the gas-phase ion-pair formation e⁻ + N2O → NO⁻ + N⁺ + e⁻, parent molecule: nitrous oxide; CCSD(T)//ωB97X-D3(BJ) (remark: not checked against measurements); 0 K thermochemical limit for the reaction: 19.28 eV
gas-phase EI fragmentation pathway SiCl2(OH)2 + e⁻ → [SiCl2(OH)]⁺ + OH + 2e⁻; PBE0-D3(BJ)//ωB97X-D3(BJ) (remark: not checked against measurements); 0 K thermochemical limit for the reaction: 13.02 eV